DFT results

r²SCAN predicts that Mn replacing Si at a full screw dislocation in silicon (Si) (Fd-3m) (Burgers vector 1/2⟨110⟩, line along ⟨110⟩, core structure: glide set, reconstructed with a double period, one defect per 15.4 Å of line) has a Mn nearest-neighbour distance at the dislocation core (q = 0) of 2.42 angstrom, a Löwdin charge on Mn at the dislocation core in charge state 0 of 0.85 e, a Hirshfeld magnetic moment of Mn at the dislocation core in charge state 0 of 3.54 μB, a distance r from the core center, most stable site, charge state 0 of 2.6 angstrom and a Voronoi excess volume, before segregation, of its most favourable core site at charge 0 of 4.8 %.